Calculated properties

Formula  Symmetry  System  Method  (V − V0)/V0 [%]
Si5C  I-4m2  at 5 GPa  DFT-r2SCAN  -3.869
tetragonal VAu  No. 129  at 4 GPa  DFT-r2SCAN  -2.133
tetragonal copper aluminum telluride  No. 122  at 1.5 GPa  DFT-PBEsol  -2.410
trigonal Sn4TiS4Se6  No. 156  at 2 GPa  r2SCAN+D3(BJ)  -5.517
rhombohedral Sr2BiSbO6  No. 148  at 2 GPa  DFT-r2SCAN  -1.464
trigonal SrBi2O6  No. 162  at 12 GPa  DFT-r2SCAN  -11.73
tetragonal GaAlN2  No. 129  at 8 GPa  DFT-r2SCAN  -2.849
trigonal In2AlN3  No. 164  at 6 GPa  DFT-r2SCAN  -2.660
tetragonal TiCoSi  No. 129  at 15 GPa  DFT-r2SCAN  -6.803
tetragonal CsKH2I4  No. 97  at 2 GPa  DFT-HSE06  -15.51
SiGe7  P-4m2  at 8 GPa  DFT-HSE06  -8.287
tetragonal BaPdGe3  No. 107  at 2 GPa  DFT-r2SCAN  -2.501
tetragonal Cd3Mg2SeTe4  No. 119  at 1 GPa  DFT-r2SCAN  -2.294
tetragonal Sc3InN4  No. 139  at 3 GPa  DFT-r2SCAN  -1.411
trigonal RbMgSbI6  No. 149  at 6 GPa  DFT-r2SCAN  -22.92
trigonal InAl2N3  No. 156  at 3 GPa  DFT-r2SCAN  -1.598
tetragonal Mg4IrCu  No. 97  at 7.5 GPa  DFT-r2SCAN  -8.164
PbBiVO5  P-1  at 2.5 GPa  DFT-PBEsol  -6.288
rhombohedral AlBN2  No. 160  at 10 GPa  DFT-r2SCAN  -3.498
Ba2CoAuN  P4/mmm  at 4.5 GPa  DFT-r2SCAN  -6.012
rhombohedral Ni5AuSn6  No. 148  at 12 GPa  DFT-r2SCAN  -7.863
tetragonal B4CO4  No. 82  at 5 GPa  DFT-r2SCAN  -1.804
tetragonal NbWRu6Si4  No. 139  at 6 GPa  DFT-PBEsol  -1.990
tetragonal LiZn2ScSe4  No. 121  at 0.5 GPa  DFT-r2SCAN  -1.001